We ran r2SCAN on HSE06 geometries on a P-for-N substitution complexed with an As-for-N substitution in wurtzite GaN (charge +1, spin 1/2, about C1 symmetry, nucleus: Ga with 3 N at 1.92 to 1.93 Å and 1 P at 2.28 Å, 5.04 Å from the atom with the most spin) and found that its C_Q(⁶⁹Ga) is 21.3 MHz and its spin density integrated over the atom's Voronoi cell is 0.051 electrons.